r2SCAN0 run on AlB2-type LuB2 finished: formation energy per atom = -0.74 eV atom⁻¹